DFT results

[HSE06 ΔSCF on r2SCAN+rVV10 geometries] (0001)-oriented β-Si3N4 with surface concentrations of 6.0 × 10¹⁴ NH2/cm² and 6.0 × 10¹⁴ NH/cm², N atom (in ClH3NSi; bonded to 2 H and Si; accepting an H bond from N) of the adsorbed product of the step N-SiHCl2* + NH3 → N-SiHCl(NH2)* + HCl (earlier: SiHCl3 binds at N-H and loses Cl as HCl), coverage 0.67 per nm² (remark: its lab check passed, but had no case like this; the product may have lower forms): N 1s XPS binding energy referred to the vacuum level of the surface before adsorption and calibrated to a single measured peak = 403.39 eV, XPS chemical shift of N 1s from the substrate component = 2.96 eV
[PBEsol ΔSCF on r2SCAN+rVV10 geometries] SiO2 (amorphous, dried, strained and exposed Si, free OH: 1.4/nm²), N atom (bonded to H and 2 Si, and to Si of the surface) of intact adsorbed SiMe3(NHSiMe3), coverage 0.69 per nm² (remark: its lab check passed, but had no case like this; one small patch, and a learned potential made the glass; the surface is metastable, as it has a lower form): N 1s XPS binding energy referred to the vacuum level of the surface before adsorption and calibrated to a single measured peak = 405.33 eV